Relaxed structures from a DFT study of SiH3SiH2 adsorbed on Ni/Si-terminated NiSi(111) precovered with 1.9 dmap per nm²

They can include metastable forms and reference structures, such as a clean host or a free molecule. Learned potentials proposed many of the starting structures, and made any amorphous part.

A slab (C15H41N3Ni56O3Si66), relaxed in rev-vdW-DF2 with the first 68 atoms held:
184
Lattice="12.7812 0 0 -2.3901 12.0786 0 0 0 27.5" pbc="T T F"
Si 12.391 1.375 6
Si 5.402 4.395 6
Si 11.195 7.415 6
Si 4.207 10.434 6
Ni 7.761 0.351 6.214
Ni 0.773 3.371 6.214
Ni 6.566 6.391 6.214
Ni -0.422 9.41 6.214
Si 2.795 2.331 6.349
Si 8.588 5.351 6.349
Si 1.6 8.37 6.349
Si 7.393 11.39 6.349
Si 8.068 2.721 6.425
Si 1.08 5.741 6.425
Si 6.873 8.76 6.425
Si -0.115 11.78 6.425
Ni 10.09 1.681 6.56
Ni 3.102 4.701 6.56
Ni 8.895 7.721 6.56
Ni 1.907 10.74 6.56
Si 5.46 0.657 6.774
Si 11.253 3.677 6.774
Si 4.265 6.697 6.774
Si 10.058 9.716 6.774
Ni 4.741 2.824 7.511
Ni 10.534 5.844 7.511
Ni 3.546 8.863 7.511
Ni 9.339 11.883 7.511
Ni 1.213 1.257 7.78
Ni 7.007 4.277 7.78
Ni 0.018 7.296 7.78
Ni 5.811 10.316 7.78
Si 7.483 0.404 8.517
Si 0.494 3.424 8.517
Si 6.288 6.443 8.517
Si -0.701 9.463 8.517
Ni 8.646 2.4 8.731
Ni 1.658 5.42 8.731
Ni 7.451 8.439 8.731
Ni 0.463 11.459 8.731
Si 10.668 1.36 8.866
Si 3.16 1.75 8.942
Si 3.68 4.379 8.866
Si 8.953 4.77 8.942
Si 9.473 7.399 8.866
Si 1.965 7.789 8.942
Si 2.485 10.419 8.866
Si 7.758 10.809 8.942
Ni 5.182 0.71 9.077
Ni 10.975 3.73 9.077
Ni 3.987 6.749 9.077
Ni 9.78 9.769 9.077
Si 6.345 2.706 9.291
Si -0.643 5.725 9.291
Si 5.15 8.745 9.291
Si -1.838 11.765 9.291
Ni -0.167 1.853 10.028
Ni 5.627 4.873 10.028
Ni -1.362 7.892 10.028
Ni 4.432 10.912 10.028
Ni 9.087 0.286 10.296
Ni 2.099 3.305 10.296
Ni 7.892 6.325 10.296
Ni 0.903 9.345 10.296
Si 8.368 2.453 11.033
Si 1.38 5.472 11.033
Si 7.173 8.492 11.033
Si 0.185 11.512 11.033
Ni 9.527 4.478 11.248
Ni 2.547 7.485 11.247
Ni 3.732 1.444 11.254
Ni 8.32 10.506 11.261
Si 5.75 0.368 11.432
Si 11.567 3.404 11.408
Si 4.044 3.81 11.444
Si 4.564 6.407 11.436
Si 9.818 6.858 11.446
Si 10.348 9.446 11.432
Si 2.852 9.854 11.433
Si 11.024 0.789 11.472
Ni 4.859 8.754 11.537
Ni 6.058 2.726 11.557
Ni -0.932 5.773 11.582
Ni -2.139 11.792 11.551
Si 1.433 1.713 11.748
Si 7.233 4.737 11.749
Si 0.265 7.753 11.735
Si 6.035 10.777 11.785
Ni 0.723 3.93 12.596
Ni 7.624 0.915 12.7
Ni 9.942 2.357 12.797
Ni 6.425 6.957 12.768
Ni -0.554 9.942 12.765
Ni 2.971 5.324 12.881
Ni 8.752 8.412 12.899
Ni 1.771 11.362 12.86
Si 3.376 1.324 13.605
Ni 4.568 3.399 13.648
Si 9.163 4.38 13.618
Ni 10.309 6.453 13.641
Si 2.221 7.365 13.623
Ni 3.389 9.462 13.629
Ni 11.533 0.488 13.71
Si 7.987 10.5 13.663
Si 5.475 8.672 13.814
Si -1.597 11.627 13.835
Ni 1.047 1.732 13.935
Si 6.623 2.531 13.886
Ni 6.869 4.724 13.928
Si -0.556 5.359 13.945
Ni -0.113 7.592 13.898
Si 11.866 2.862 13.98
Ni 5.678 10.842 13.986
Si 4.837 5.698 14.095
Si 10.68 8.723 14.076
Si 2.391 3.543 14.239
Si 1.211 9.543 14.216
Si 3.613 11.76 14.177
Si 9.309 0.709 14.331
Si 8.163 6.639 14.265
O 4.667 6.157 15.734
O 10.656 9.217 15.71
O 5.542 0.122 15.766
H 2.647 6.189 16.074
H 0.743 11.845 16.145
H 7.005 8.779 16.235
H 3.308 9.377 16.171
H 10.083 3.119 16.316
N 8.095 6.943 16.329
N 1.25 9.814 16.293
H -0.644 10.727 16.346
Si 9.312 1.827 16.427
N 2.334 3.644 16.364
H 10.203 6.889 16.421
H 8.737 9.505 16.355
H 1.606 1.655 16.455
H 3.395 1.826 16.524
H 0.229 3.585 16.51
H 4.409 3.88 16.524
H 6.986 5.138 16.506
H 0.908 5.229 16.473
H 6.032 7.315 16.514
H -0.27 8.349 16.499
C 3.58 5.875 16.59
H 8.757 4.956 16.692
H 1.405 7.739 16.663
C 9.654 8.978 16.681
H 5.291 10.817 16.74
C 0.379 10.954 16.665
C 6.971 7.818 16.761
C 2.65 9.991 16.813
C 2.438 2.248 16.863
C 1.057 4.215 16.865
C 3.507 4.375 16.92
C 7.894 5.592 16.928
C 9.385 7.473 16.878
C 0.725 8.563 16.906
C 3.212 11.408 16.944
H 7.972 2.207 17.005
C 4.632 11.282 17.493
H 7.412 0.201 17.729
H 3.931 7.737 17.65
H 2.604 11.957 17.689
H 2.661 9.572 17.835
H 0.401 11.104 17.76
H 11.95 0.773 17.889
C 3.765 6.677 17.876
H 7.041 7.984 17.852
H 10.389 10.635 17.872
H 2.398 2.257 17.967
H 1.067 4.228 17.97
H 3.48 4.229 18.017
H 7.795 5.698 18.023
H 9.36 7.252 17.96
H 0.674 8.695 18.002
C 10.123 9.579 18.003
Si 10.47 0.697 18.124
H 7.715 11.326 18.214
H 4.637 6.301 18.434
H -1.782 9.035 18.388
H 4.654 10.676 18.413
H 2.879 6.583 18.523
H 9.322 9.519 18.754
H 10.225 1.278 19.488

A slab (C15H41N3Ni56O3Si66), relaxed in rev-vdW-DF2 with the first 68 atoms held:
184
Lattice="12.7812 0 0 -2.3901 12.0786 0 0 0 27.5" pbc="T T F"
Si 12.391 1.375 6
Si 5.402 4.395 6
Si 11.195 7.415 6
Si 4.207 10.434 6
Ni 7.761 0.351 6.214
Ni 0.773 3.371 6.214
Ni 6.566 6.391 6.214
Ni -0.422 9.41 6.214
Si 2.795 2.331 6.349
Si 8.588 5.351 6.349
Si 1.6 8.37 6.349
Si 7.393 11.39 6.349
Si 8.068 2.721 6.425
Si 1.08 5.741 6.425
Si 6.873 8.76 6.425
Si -0.115 11.78 6.425
Ni 10.09 1.681 6.56
Ni 3.102 4.701 6.56
Ni 8.895 7.721 6.56
Ni 1.907 10.74 6.56
Si 5.46 0.657 6.774
Si 11.253 3.677 6.774
Si 4.265 6.697 6.774
Si 10.058 9.716 6.774
Ni 4.741 2.824 7.511
Ni 10.534 5.844 7.511
Ni 3.546 8.863 7.511
Ni 9.339 11.883 7.511
Ni 1.213 1.257 7.78
Ni 7.007 4.277 7.78
Ni 0.018 7.296 7.78
Ni 5.811 10.316 7.78
Si 7.483 0.404 8.517
Si 0.494 3.424 8.517
Si 6.288 6.443 8.517
Si -0.701 9.463 8.517
Ni 8.646 2.4 8.731
Ni 1.658 5.42 8.731
Ni 7.451 8.439 8.731
Ni 0.463 11.459 8.731
Si 10.668 1.36 8.866
Si 3.16 1.75 8.942
Si 3.68 4.379 8.866
Si 8.953 4.77 8.942
Si 9.473 7.399 8.866
Si 1.965 7.789 8.942
Si 2.485 10.419 8.866
Si 7.758 10.809 8.942
Ni 5.182 0.71 9.077
Ni 10.975 3.73 9.077
Ni 3.987 6.749 9.077
Ni 9.78 9.769 9.077
Si 6.345 2.706 9.291
Si -0.643 5.725 9.291
Si 5.15 8.745 9.291
Si -1.838 11.765 9.291
Ni -0.167 1.853 10.028
Ni 5.627 4.873 10.028
Ni -1.362 7.892 10.028
Ni 4.432 10.912 10.028
Ni 9.087 0.286 10.296
Ni 2.099 3.305 10.296
Ni 7.892 6.325 10.296
Ni 0.903 9.345 10.296
Si 8.368 2.453 11.033
Si 1.38 5.472 11.033
Si 7.173 8.492 11.033
Si 0.185 11.512 11.033
Ni 9.528 4.478 11.248
Ni 2.547 7.485 11.247
Ni 3.732 1.444 11.254
Ni 8.321 10.506 11.262
Si 5.75 0.368 11.432
Si 11.568 3.405 11.408
Si 4.044 3.81 11.443
Si 4.564 6.407 11.436
Si 9.818 6.859 11.447
Si 10.349 9.446 11.432
Si 2.852 9.853 11.433
Si 11.024 0.789 11.472
Ni 4.859 8.754 11.537
Ni 6.058 2.725 11.557
Ni -0.932 5.774 11.582
Ni -2.139 11.792 11.551
Si 1.433 1.713 11.749
Si 7.233 4.737 11.749
Si 0.265 7.753 11.735
Si 6.035 10.777 11.785
Ni 0.723 3.93 12.597
Ni 7.625 0.915 12.7
Ni 9.943 2.358 12.797
Ni 6.426 6.957 12.767
Ni -0.554 9.942 12.766
Ni 2.972 5.325 12.881
Ni 8.753 8.413 12.9
Ni 1.771 11.362 12.86
Si 3.377 1.324 13.605
Ni 4.569 3.399 13.647
Si 9.165 4.381 13.618
Ni 10.31 6.453 13.641
Si 2.222 7.365 13.623
Ni 3.39 9.462 13.628
Ni 11.534 0.489 13.709
Si 7.989 10.501 13.663
Si 5.477 8.672 13.812
Si -1.596 11.627 13.836
Ni 1.048 1.732 13.935
Si 6.624 2.531 13.886
Ni 6.87 4.724 13.927
Si -0.555 5.359 13.945
Ni -0.112 7.593 13.898
Si 11.867 2.863 13.981
Ni 5.68 10.842 13.986
Si 4.839 5.699 14.094
Si 10.681 8.723 14.078
Si 2.393 3.543 14.239
Si 1.213 9.543 14.216
Si 3.614 11.76 14.176
Si 9.311 0.709 14.33
Si 8.164 6.639 14.265
O 4.671 6.157 15.734
O 10.66 9.214 15.713
O 5.544 0.123 15.765
H 2.651 6.189 16.075
H 0.745 11.844 16.147
H 7.013 8.782 16.23
H 3.313 9.379 16.169
H 10.097 3.112 16.323
N 8.097 6.943 16.328
N 1.255 9.813 16.292
H -0.64 10.724 16.347
Si 9.32 1.823 16.427
N 2.339 3.644 16.364
H 10.205 6.883 16.42
H 8.746 9.505 16.372
H 1.611 1.655 16.454
H 3.4 1.825 16.523
H 0.234 3.585 16.511
H 4.414 3.88 16.521
H 6.981 5.142 16.504
H 0.914 5.229 16.474
H 6.035 7.322 16.513
H -0.261 8.344 16.497
C 3.585 5.875 16.59
H 8.751 4.954 16.692
H 1.415 7.738 16.662
C 9.662 8.972 16.688
H 5.295 10.818 16.735
C 0.383 10.952 16.666
C 6.975 7.822 16.758
C 2.655 9.991 16.811
C 2.443 2.248 16.862
C 1.062 4.215 16.866
C 3.513 4.374 16.919
C 7.89 5.593 16.927
C 9.388 7.467 16.879
C 0.733 8.56 16.905
C 3.216 11.408 16.942
H 7.983 2.207 17.011
C 4.637 11.283 17.489
H 7.417 0.202 17.724
H 3.937 7.736 17.651
H 2.608 11.956 17.688
H 7.047 7.991 17.848
H 2.668 9.572 17.833
H 0.406 11.1 17.761
H 11.956 0.751 17.88
C 3.771 6.676 17.876
H 10.41 10.619 17.886
H 2.403 2.256 17.966
H 1.073 4.228 17.97
H 3.488 4.227 18.015
H 7.79 5.699 18.022
H 9.362 7.243 17.96
H 0.681 8.693 18.001
C 10.14 9.564 18.012
Si 10.476 0.67 18.111
H 7.724 11.296 18.174
H 4.644 6.3 18.433
H -1.765 9.012 18.389
H 4.661 10.677 18.409
H 2.886 6.582 18.524
H 9.342 9.502 18.766
H 10.229 1.225 19.486

A slab (C15H41N3Ni56O3Si66), relaxed in rev-vdW-DF2 with the first 68 atoms held:
184
Lattice="12.7812 0 0 -2.3901 12.0786 0 0 0 27.5" pbc="T T F"
Si 12.391 1.375 6
Si 5.402 4.395 6
Si 11.195 7.415 6
Si 4.207 10.434 6
Ni 7.761 0.351 6.214
Ni 0.773 3.371 6.214
Ni 6.566 6.391 6.214
Ni -0.422 9.41 6.214
Si 2.795 2.331 6.349
Si 8.588 5.351 6.349
Si 1.6 8.37 6.349
Si 7.393 11.39 6.349
Si 8.068 2.721 6.425
Si 1.08 5.741 6.425
Si 6.873 8.76 6.425
Si -0.115 11.78 6.425
Ni 10.09 1.681 6.56
Ni 3.102 4.701 6.56
Ni 8.895 7.721 6.56
Ni 1.907 10.74 6.56
Si 5.46 0.657 6.774
Si 11.253 3.677 6.774
Si 4.265 6.697 6.774
Si 10.058 9.716 6.774
Ni 4.741 2.824 7.511
Ni 10.534 5.844 7.511
Ni 3.546 8.863 7.511
Ni 9.339 11.883 7.511
Ni 1.213 1.257 7.78
Ni 7.007 4.277 7.78
Ni 0.018 7.296 7.78
Ni 5.811 10.316 7.78
Si 7.483 0.404 8.517
Si 0.494 3.424 8.517
Si 6.288 6.443 8.517
Si -0.701 9.463 8.517
Ni 8.646 2.4 8.731
Ni 1.658 5.42 8.731
Ni 7.451 8.439 8.731
Ni 0.463 11.459 8.731
Si 10.668 1.36 8.866
Si 3.16 1.75 8.942
Si 3.68 4.379 8.866
Si 8.953 4.77 8.942
Si 9.473 7.399 8.866
Si 1.965 7.789 8.942
Si 2.485 10.419 8.866
Si 7.758 10.809 8.942
Ni 5.182 0.71 9.077
Ni 10.975 3.73 9.077
Ni 3.987 6.749 9.077
Ni 9.78 9.769 9.077
Si 6.345 2.706 9.291
Si -0.643 5.725 9.291
Si 5.15 8.745 9.291
Si -1.838 11.765 9.291
Ni -0.167 1.853 10.028
Ni 5.627 4.873 10.028
Ni -1.362 7.892 10.028
Ni 4.432 10.912 10.028
Ni 9.087 0.286 10.296
Ni 2.099 3.305 10.296
Ni 7.892 6.325 10.296
Ni 0.903 9.345 10.296
Si 8.368 2.453 11.033
Si 1.38 5.472 11.033
Si 7.173 8.492 11.033
Si 0.185 11.512 11.033
Ni 8.306 10.496 11.248
Ni 3.735 1.444 11.25
Ni 9.527 4.469 11.261
Ni 2.534 7.485 11.263
Si 5.742 0.37 11.42
Si 11.569 3.415 11.405
Si 4.543 6.387 11.439
Si 10.35 9.445 11.416
Si 2.843 9.857 11.421
Si 11.019 0.805 11.467
Si 4.044 3.799 11.463
Si 9.818 6.854 11.468
Ni 4.836 8.745 11.512
Ni 6.061 2.725 11.565
Ni -0.945 5.78 11.576
Ni -2.133 11.816 11.583
Si 1.456 1.713 11.748
Si 7.235 4.728 11.739
Si 0.245 7.757 11.747
Si 6.018 10.785 11.861
Ni 0.734 3.912 12.587
Ni -0.482 9.952 12.591
Ni 7.619 0.886 12.723
Ni 6.426 6.948 12.686
Ni 9.978 2.416 12.858
Ni 2.968 5.321 12.873
Ni 8.732 8.408 12.875
Ni 1.754 11.351 12.861
Si 3.375 1.337 13.629
Si 9.146 4.412 13.633
Si 2.157 7.323 13.633
Ni 3.335 9.418 13.611
Si 8.062 10.515 13.614
Ni 11.538 0.523 13.692
Ni 4.548 3.405 13.683
Ni 10.281 6.493 13.694
Si 5.423 8.636 13.735
Ni 1.058 1.592 13.911
Si 6.608 2.528 13.898
Ni 6.825 4.709 13.907
Si -0.531 5.403 13.892
Ni -0.175 7.649 13.923
Si -1.741 11.424 13.934
Si 11.958 2.883 14.029
Si 10.7 8.89 13.971
Si 4.823 5.715 14.136
Si 3.626 11.738 14.055
Si 9.371 0.72 14.246
Si 8.085 6.601 14.233
Si 1.159 9.531 14.229
Ni 5.725 10.797 14.178
Si 2.327 3.56 14.27
O 4.538 6.448 15.648
O 5.792 0.194 15.65
H 3.757 0.138 15.919
O 2.061 3.945 15.889
H 5.622 10.644 15.899
H 6.313 8.224 16.216
H 8.687 8.797 16.232
N 7.907 6.828 16.282
N 1.118 9.688 16.335
Si 6.392 11.971 16.335
H 9.908 7.505 16.355
H 0.408 7.698 16.5
H 2.188 7.857 16.479
H -0.987 9.62 16.49
H 3.19 9.993 16.452
H -0.313 11.267 16.477
C 2.297 11.97 16.478
H 0.411 1.539 16.6
H 7.62 4.732 16.558
H 10.916 1.738 16.694
H 2.587 2.11 16.681
H 10.137 3.33 16.656
H 9.302 5.302 16.651
C 8.919 7.834 16.704
N -0.545 3.355 16.771
C 5.357 6.365 16.803
C 6.572 7.315 16.787
H 0.478 5.183 16.944
H 5.684 5.317 16.946
H 11.489 5.305 16.864
C 8.267 5.538 16.927
C 1.256 8.3 16.857
C -0.159 10.246 16.851
C 2.283 10.473 16.853
C 1.982 2.998 16.953
C 10.956 2.754 17.112
H 9.392 10.932 17.147
H 7.818 0.629 17.212
C 0.544 2.471 17.182
C -0.458 4.719 17.277
H 4.867 1.829 17.404
C 4.782 0.778 17.713
H 6.762 7.623 17.83
H 8.906 7.934 17.801
Si 8.074 11.222 17.799
H 3.524 6.254 17.94
H 4.28 7.871 17.936
H 3.639 3.916 17.986
H 8.184 5.641 18.023
C 4.48 6.788 17.984
H 1.272 8.333 17.961
H -0.141 10.247 17.955
H 2.278 10.355 17.953
H 10.799 2.696 18.212
C 2.602 3.622 18.198
H 5.674 0.517 18.303
H 3.892 0.66 18.349
H 0.441 2.204 18.261
H -0.519 4.75 18.389
H 2.044 4.512 18.522
H 7.658 9.987 18.544
H 10.698 0.188 18.847
H 4.972 6.568 18.945
H 2.607 2.899 19.028

A slab (C15H41N3Ni56O3Si66), relaxed in rev-vdW-DF2 with the first 68 atoms held:
184
Lattice="12.7812 0 0 -2.3901 12.0786 0 0 0 27.5" pbc="T T F"
Si 12.391 1.375 6
Si 5.402 4.395 6
Si 11.195 7.415 6
Si 4.207 10.434 6
Ni 7.761 0.351 6.214
Ni 0.773 3.371 6.214
Ni 6.566 6.391 6.214
Ni -0.422 9.41 6.214
Si 2.795 2.331 6.349
Si 8.588 5.351 6.349
Si 1.6 8.37 6.349
Si 7.393 11.39 6.349
Si 8.068 2.721 6.425
Si 1.08 5.741 6.425
Si 6.873 8.76 6.425
Si -0.115 11.78 6.425
Ni 10.09 1.681 6.56
Ni 3.102 4.701 6.56
Ni 8.895 7.721 6.56
Ni 1.907 10.74 6.56
Si 5.46 0.657 6.774
Si 11.253 3.677 6.774
Si 4.265 6.697 6.774
Si 10.058 9.716 6.774
Ni 4.741 2.824 7.511
Ni 10.534 5.844 7.511
Ni 3.546 8.863 7.511
Ni 9.339 11.883 7.511
Ni 1.213 1.257 7.78
Ni 7.007 4.277 7.78
Ni 0.018 7.296 7.78
Ni 5.811 10.316 7.78
Si 7.483 0.404 8.517
Si 0.494 3.424 8.517
Si 6.288 6.443 8.517
Si -0.701 9.463 8.517
Ni 8.646 2.4 8.731
Ni 1.658 5.42 8.731
Ni 7.451 8.439 8.731
Ni 0.463 11.459 8.731
Si 10.668 1.36 8.866
Si 3.16 1.75 8.942
Si 3.68 4.379 8.866
Si 8.953 4.77 8.942
Si 9.473 7.399 8.866
Si 1.965 7.789 8.942
Si 2.485 10.419 8.866
Si 7.758 10.809 8.942
Ni 5.182 0.71 9.077
Ni 10.975 3.73 9.077
Ni 3.987 6.749 9.077
Ni 9.78 9.769 9.077
Si 6.345 2.706 9.291
Si -0.643 5.725 9.291
Si 5.15 8.745 9.291
Si -1.838 11.765 9.291
Ni -0.167 1.853 10.028
Ni 5.627 4.873 10.028
Ni -1.362 7.892 10.028
Ni 4.432 10.912 10.028
Ni 9.087 0.286 10.296
Ni 2.099 3.305 10.296
Ni 7.892 6.325 10.296
Ni 0.903 9.345 10.296
Si 8.368 2.453 11.033
Si 1.38 5.472 11.033
Si 7.173 8.492 11.033
Si 0.185 11.512 11.033
Ni 8.342 10.495 11.233
Ni 3.718 1.448 11.258
Ni 9.522 4.465 11.272
Ni 2.541 7.49 11.258
Si 5.733 0.376 11.425
Si 11.559 3.394 11.416
Si 4.569 6.411 11.429
Si 9.83 6.839 11.431
Si 10.363 9.431 11.441
Si 2.836 9.865 11.436
Si 11.036 0.777 11.47
Ni 6.043 2.721 11.541
Si 4.035 3.808 11.474
Ni -0.928 5.76 11.574
Ni 4.865 8.79 11.581
Ni -2.127 11.778 11.551
Si 6.066 10.767 11.731
Si 1.425 1.722 11.776
Si 7.214 4.734 11.757
Si 0.251 7.762 11.757
Ni 0.719 3.938 12.635
Ni 6.503 6.946 12.603
Ni 7.643 0.874 12.682
Ni 9.917 2.306 12.835
Ni -0.564 9.961 12.789
Ni 2.955 5.352 12.86
Ni 8.753 8.364 12.864
Ni 1.761 11.396 12.872
Si 3.371 1.397 13.627
Si 9.15 4.348 13.631
Ni 10.319 6.424 13.63
Si 2.175 7.381 13.637
Ni 3.31 9.462 13.636
Si 8.008 10.434 13.615
Ni 11.531 0.44 13.692
Ni 4.572 3.448 13.686
Si 6.665 2.562 13.82
Si 11.845 2.823 13.942
Si -0.507 5.404 13.92
Ni -0.135 7.643 13.935
Si 5.21 8.357 13.948
Ni 5.674 10.584 13.885
Si -1.569 11.661 13.851
Ni 1.06 1.764 13.967
Ni 6.835 4.755 13.952
Si 4.868 5.857 14.017
Si 3.727 11.741 14.024
Si 10.642 8.704 14.069
Si 9.3 0.521 14.285
Si 2.375 3.658 14.349
Si 8.167 6.595 14.252
Si 1.167 9.6 14.291
O 6 0.267 15.616
H 3.957 0.149 15.686
O 10.424 9.242 15.664
H 8.384 9.256 15.903
O 2.286 3.859 16.015
H 1.303 5.663 16.246
H -0.429 3.835 16.33
N 8.121 6.742 16.342
C 4.821 0.012 16.372
H 6.004 6.704 16.439
H 6.712 8.339 16.43
N 1.209 9.876 16.387
H 3.305 10.101 16.443
H 7.428 4.736 16.481
C 9.297 9.008 16.486
H -0.097 11.563 16.476
Si 9.048 1.148 16.553
H 9.204 4.926 16.552
H 10.187 7.039 16.576
H 0.397 7.933 16.628
H -0.88 9.979 16.65
H 8.044 2.256 16.71
H 2.19 8.005 16.656
C 1.495 4.739 16.825
C 6.835 7.318 16.812
C 2.424 10.625 16.843
H 4.467 4.175 16.913
C 8.245 5.356 16.876
C 9.258 7.529 16.907
C 0.002 10.563 16.916
H 4.669 2.048 17.003
C 1.266 8.511 16.975
H 10.355 1.692 17.065
C 0.177 4.072 17.215
H 5.889 10.192 17.402
H 9.445 10.983 17.354
C 4.695 1.054 17.468
C 9.379 9.937 17.689
H 0.374 3.134 17.755
H -0.417 4.737 17.864
C 4.576 4.699 17.869
H 5.568 5.164 17.909
H 6.828 7.335 17.916
H 2.446 10.56 17.946
H 3.759 0.915 18.031
H 8.203 5.392 17.979
N 3.543 5.723 18.005
H 9.185 7.442 18.007
H 0.094 10.65 18.014
C 2.223 5.107 18.121
H 1.251 8.597 18.076
Si 6.012 11.531 18.062
H 5.539 1.009 18.169
H 10.263 9.705 18.303
H 8.488 9.824 18.321
H 1.559 5.819 18.638
H 4.519 3.952 18.696
H 4.699 11.799 18.722
H 2.277 4.198 18.768
H 4.803 7.03 19.068
C 3.819 6.551 19.174
H 6.997 11.382 19.182
H 3.063 7.345 19.265
H 3.824 5.966 20.123
